DFT (PBEsol) gives SnGe₃Se₈ (space group P-4, No. 81) a low-frequency dielectric constant of 12.5.
DFT (PBEsol) predicts that TlPbTeBr (space group R3m, No. 160) (on the lattice of TlPbTeCl) (remark: doubtful) has a low-frequency dielectric constant of 26.5.
DFT (PBEsol) predicts that CdZn₅SSe₅ (space group Cm, No. 8) (+3.6% shear strain between [001] and [010]) (remark: doubtful) has a low-frequency dielectric constant of 10.1.
DFT (PBEsol) predicts that brownmillerite Sr2In2O5 (space group Ima2) (+2.4% biaxial strain in the (100) plane) (remark: doubtful) has a low-frequency dielectric constant of 14.9.
DFT (PBEsol) gives Zn₂AlBiO₆ (space group R3, No. 146) (-3% biaxial strain in the (11-20) plane, other dimensions held) (remark: doubtful) a low-frequency dielectric constant of 14.6.
DFT (PBEsol) predicts that ScAl₄Sb₄P (space group I-4, No. 82) has a low-frequency dielectric constant of 13.9.
r2SCAN meta-GGA gives LaYTl₂S₄ (space group P2/m, No. 10) (+0.8% biaxial strain in the (001) plane) a low-frequency dielectric constant of 25.1.
r2SCAN meta-GGA predicts that LaSe₂ (space group Immm, No. 71) (+1.5% biaxial strain in the (010) plane) has a low-frequency dielectric constant of 16.0.